LDA gives the (11-20) face of SSe<sub>2</sub>TeZn<sub>4</sub> [P3m1, no. 156] (10.0 Å thick film) an E<sub>vac</sub> − E<sub>CBM</sub> of 3.78 eV.
PBE predicts that the (11-20) face of CoNi<sub>2</sub>Si<sub>6</sub> [P-3m1, no. 164] (5.7 Å thick film) has a work function φ of 4.95 eV.
PBEsol predicts that HfO<sub>8</sub>Ti<sub>3</sub> [P3m1, no. 156] has a volume of 25.7 Å³ per atom.
LDA predicts that Co<sub>2</sub>InNa<sub>3</sub>O<sub>6</sub> [C2/m, no. 12] has a calculated band gap E<sub>g</sub> of 0.86 eV.